amorphous Al$_{2}$O$_{3}$ capacitor with W(110) electrodes and 6.2 excess O atoms per nm², Al atom (bonded to 5 O at 1.81 to 1.95 Å; bonded to the added O; 3.0 Å into the amorphous Al2O3 from the electrode's outer plane) at interstitial O (1.3 Å outside the electrode's outer plane) in a stack by r²SCAN ΔSCF (remark: atoms' shifts narrowly missed their lab check; one small model of the interface; the stack has a lower, rebuilt form; the oxide's binding energies are probably too high) -> core-level Al 2p binding energy (from the Fermi level, calibrated to one measured line) 75.46 eV
amorphous HfO2 between Ti3AlC(001) electrodes, Al atom (bonded to 1 O at 1.93 Å and 7 Ti at 2.74 to 3.10 Å; 3.1 Å from the defect's centre; in the electrode's outer plane) at a Ti vacancy (in the electrode's outer plane) in a stack by LAK ΔSCF on r²SCAN geometries (remark: atoms' shifts narrowly missed their lab check; one small model of the interface; the stack's own moments are left out) -> core-level Al 2p binding energy (from the Fermi level, calibrated to one measured line) 72.44 eV